Simulation summary

We ran LAK on r2SCAN geometries on an In atom (neighbours O at 2.07, 2.10 and 2.14 Å; nearest metal Ga at 2.98 Å; 2.22 Å from the defect) with the most spin in its sphere at an O vacancy holding one H (charge 0; as H on metal; the missing O was bonded to 2 In and 2 Ga; nearest metals Ga at 1.9 Å, Ga at 2.1 Å, In at 2.2 Å, In at 2.6 Å and Ga at 3.4 Å) in amorphous oxide of In and Ga in the atomic ratio 2:1 (remark: a learned potential made the glass; it may ionize in a larger cell; this form is never the stable one in HSE06) and found that its s-orbital spin population in the atom's PAW sphere is 0.152 electrons, its p-projected spin density integrated over the atomic PAW sphere is 0.087 electrons and its d spin density integrated over the atom's PAW sphere is 0.004 electrons. When SiH3(NiPr2) adsorbed on bare α-Al2O3(0001) (coverage 0.73 per nm², reacted: split into SiC6H16N (on Al and O) and H (on Al), 1 Si-H bond opened) is calculated with RPBE-D3//r2SCAN+rVV10 (remark: not checked against measurements; other products may be lower), the reactive adsorption energy from the gas (negative if exothermic) is -2.04 eV. We ran LAK ΔSCF on r2SCAN geometries on an O atom (bonded to 3 Hf at 2.04 to 2.16 Å; 3.1 Å from the defect's centre; 4.4 Å into the monoclinic HfO2(010) from the electrode's outer plane) at N on O's site (2.1 Å into the monoclinic HfO2(010) from the electrode's outer plane) in a stack of monoclinic HfO2(010) sandwiched between TiN(001) electrodes (remark: atoms' shifts narrowly missed their lab check; one small model of the interface; the stack has a lower, rebuilt form; includes a wider rearrangement of the stack; atoms move off their sites; the shift's zero is unsure by a few tenths of an eV) and found that its O 1s core-level shift relative to the mean binding energy 3 to 5.5 Å from the metal in defect-free monoclinic HfO2(010) is 0.82 eV. We ran r2SCAN with spin–orbit coupling on Li2Sr3 [P42/mnm] (r2SCAN-optimized geometry) (remark: the structure isn't fully relaxed) and found that its ρ₀λ product along a (constant mean free path approximation) is 34.6 ×10⁻¹⁶ Ω m², its resistivity–mean free path product for transport along c, constant-λ approximation is 31.2 ×10⁻¹⁶ Ω m² and its constant-mean-free-path ρλ (harmonic mean over the three principal axes) is 33.4 ×10⁻¹⁶ Ω m². When SiClF2(ads) → SiF2(ads) + Cl(ads) on hexagonal MoSi2(10-11) (Si termination) is calculated with optB88-vdW//rev-vdW-DF2 (remark: not checked against measurements), the energy of reaction with all species adsorbed separately is -0.55 eV. We ran r2SCAN+rVV10 on the tetragonal polymorph of HfO2 (P42/nmc) with tin replacing 3.12% of the host cations (fully relaxed, single Hf31SnO64 SQS) (remark: not checked against measurements) and found that its mean electronic dielectric constant is 4.76. We ran r2SCAN+rVV10 on wz-Al0.75Sc0.25N with a cation-site In concentration of 2.08% (fully relaxed, single Al35Sc12InN48 SQS) and found that its ECN of N is 3.8 and its mean bond length around N is 1.934 Å. We ran ωB97M-V//ωB97X-D3(BJ) on gaseous AlMe2(hfac) (name: (hexafluoroacetylacetonato)dimethylaluminium) and found that its cation relaxation energy (E_relaxed − E_neutral geometry) is -0.71 eV and its E(anion//anion) − E(anion//neutral) is -0.50 eV. When the reaction RuO4 → RuO4* (in which the surface's Si-N bond parts) at a full inhibitor layer of trichloro(propyl)silane (bound by Si(nPr)Cl3 + H* → SiC3H7Cl2* + HCl; 2.6 per nm²), less one molecule per cell, on amorphous Si3N4 surface with 4.3 NH2 nm⁻² and 4.3 NH nm⁻² (cell footprint 1.16 nm², gas pressure set to 10 Pa) is calculated with transition-state theory on rev-vdW-DF2//r2SCAN+rVV10 (remark: not checked against measurements; a structure isn't fully relaxed; from a constrained structure, not a true saddle; its edge-sharing tetrahedra may be unusually reactive; its electronic state is in doubt; one patch of a glass that a learned potential made; the slab has a lower form; with estimated vibrations), the decadic logarithm of the rate coefficient in s⁻¹ for reaction out of the adsorbed state at 250 °C is -21.9. When an O vacancy in amorphous InGaZnO4 (cooled at 270 K/ps) (168-atom sample no. 3) is calculated with DD-PBE0 (remark: a learned potential made the glass; not checked against measurements), the (+2/0) charge transition level below the conduction band minimum, between the most stable site of each charge state is 0.56 eV. We ran CCSD(T)//ωB97X-D3(BJ) on gaseous SiH(CF3) (name: hydrido(trifluoromethyl)silicon) and found that its adiabatic electron affinity (AEA) is 1.75 eV. We ran PBEsol + dilute-defect thermodynamics on Rh2Si [Pnma] (0.2 at.% excess Rh) (remark: the same calculation in r2SCAN missed its lab check on diffusion in compounds; a lower path may exist) and found that its sum of effective vacancy formation and migration energies for Si vacancy diffusion along b at 300 °C is 3.58 eV, its apparent b-axis diffusion activation energy at 300 °C, Rh antisite–vacancy complex mechanism, formation plus migration is 3.15 eV and its Q_eff for b-axis diffusion via divacancies at 300 °C, E_f + E_m is 3.76 eV. When the reaction CH3* + H* → CH4(g) (recombinative desorption) at two neighbouring top atoms (Ga-CH3 and Ga-H) on Al0.25Ga0.75N(0001) with H background coverage around the reaction site (three out of four top-layer atoms carry H, 1.04 nm² simulation cell) is calculated with HSE06-D3(BJ)//r2SCAN+rVV10 (remark: not checked against measurements; one random arrangement of the alloy), the reaction energy ΔE_r to the isolated products is 2.28 eV, the reaction energy with products still adsorbed is 2.06 eV and the ΔE_des of the gaseous product is 0.23 eV. We ran PBEsol + Landauer transport on the L12 Al3Sc(111) / 3 atomic planes of N-terminated rock-salt TiN(111) / L12 Al3Sc(111) junction (listed from the bottom up, matched at 1:4:1 surface cells, strained by up to 2.3%, close-packed rows parallel, the two leads aligned) (remark: the same calculation in r2SCAN missed its lab check on sharp joins of pure metals; an idealized interface) and found that its specific resistance (resistance × area) is 4.24 fΩ m², its mean electron reflection probability is 69.8 % and its area-normalised Landauer conductance, G/A is 0.1645 ×10¹⁵ S/m². We ran r²SCAN on a Ta atom (bonded to 6 N at 2.15 to 2.27 Å; 4.4 Å into the electrode from the electrode's outer plane) in a stack of amorphous Al2O3 between TaN(001) electrodes with 4.8 more O per nm² (remark: one small model of the interface; the stack has a lower, rebuilt form) and found that its ground-state Bader charge of Ta is 1.91 e. When a substitutional Mn atom (MnSi) in diamond cubic Si (spin-polarized, total moment 4 μB at charge state -1 and 5 μB at charge state -2) is calculated with HSE, the (-2/-1) thermodynamic transition level above the valence band edge is 0.99 eV and the (-2/-1) thermodynamic transition level below the conduction band edge is 0.15 eV. We ran CCSD(T)//PBE0-D3(BJ) on the gas-phase reaction BH2(NMe2) → BH(NMe2) + H (remark: not checked against measurements) and found that its reaction enthalpy for bond cleavage at 298 K is 444.2 kJ/mol. When the reaction Hf* + F* + CH3OH(g) → Hf(OCH3)* + HF(g) at a top Hf atom (originally bonded to 6 F) on amorphous HfF4 (1.39 nm² cell) is calculated with RPBE//r2SCAN+rVV10 (remark: not checked against measurements; one site of one small amorphous model), the reaction energy for uptake of the ligand is 0.25 eV. We ran r²SCAN on a Ga atom (bonded to 4 O; to 5 O without the defect; 3.27 Å from the defect) at an O vacancy (charge +2; the missing O was bonded to 1 In and 3 Ga; nearest metals In at 2.0 Å, Ga at 2.2 Å, Ga at 2.4 Å, Ga at 2.8 Å and Ga at 3.3 Å) in amorphous oxide of In and Ga in the atomic ratio 1:5 (remark: such values missed their lab check; a learned potential made the glass; includes a lasting rearrangement of the glass) and found that its ⁷¹Ga quadrupole coupling constant (C_Q) is -21.4 MHz and its η_Q is 0.76. When a C atom (bonded to 3 H and C; 2.1 Å above the adsorbate-free surface's top heavy atom) of intact adsorbed iPrOH on hydroxylated anatase TiO2(001) surface (4.7 terminal OH/nm²) (adsorbate coverage of 0.78 per nm²) is calculated with HSE06 ΔSCF on r2SCAN+rVV10 geometries (remark: not checked against measurements; the real surface's full reconstruction is left out), the core-level C 1s binding-energy shift (relative to C bonded to 3 H and C in gaseous iPrOH) is -0.01 eV. When an O atom (of a hydroxyl; neighbours In at 2.18 Å (which has 6 O), In at 2.20 Å (5 O), Zn at 2.33 Å (5 O); H at 0.983 Å; 0.98 Å from the defect) at interstitial H (charge +1; as a hydroxyl; nearest metals In at 2.5 Å, In at 2.7 Å, Zn at 2.8 Å, In at 2.9 Å and In at 3.0 Å) in In-Ga-Zn oxide (amorphous, 5:1:3 metal atomic ratio) is calculated with r2SCAN ΔSCF (remark: a learned potential made the glass; without the cell's charged background, about 0.2 eV higher per unit of positive charge), the O 1s XPS binding energy shift vs. the mean over O atoms in the defect-free film is 1.68 eV. When YAgSi [P-62m] (r2SCAN-optimized geometry) is calculated with LAK + Boltzmann transport with a constant mean free path (remark: the same calculation in r2SCAN missed its lab check; so anisotropic that a polycrystal's value can lie far from the mean), the apparent charge-carrier density from the modulus of the mean Hall constant at 295 K is 0.724 ×10²² cm⁻³ and the ratio of Hall mobility to mean free path (in nm) at 295 K is 0.815 cm² V⁻¹ s⁻¹. We ran r2SCAN ΔSCF on r2SCAN+rVV10 geometries on a Cl atom (bonded to 3 Pd of the surface) of the adsorbed product of the step MoO2Cl2 → MoO2Cl* + Cl* on uncovered (111) face of palladium (adsorbate coverage of 0.95 per nm²) (remark: not checked against measurements; the product may have lower forms) and found that its Cl 2p3/2 binding energy plus the adsorbate-free surface's work function minus the 2p3/2 binding energy of Cl bonded to Mo in gaseous MoO2Cl2 is -3.31 eV, its initial-state Cl 2p3/2 chemical shift referenced to Mo-bonded Cl in the free MoO2Cl2 molecule, after adding the surface's pre-adsorption work function is -0.06 eV and its Cl 2p3/2 BE shift due to final-state effects, referenced to Cl bound to Mo in MoO2Cl2 vapor (WF of the adsorbate-free surface added to the BE) is -3.25 eV. When wurtzite Al0.75Sc0.25N with P on 2.08% of the anion sites (stress-free, one quasi-random Al36Sc12PN47 cell, single domain) is calculated with GGA-PBEsol (remark: not checked against measurements), the piezoelectric constant e33 is 2.32 C/m², the piezoelectric constant e31 is -0.72 C/m², the piezoelectric constant e15 is -0.26 C/m² and the effective thin-film piezoelectric coefficient e31,f is -1.98 C/m².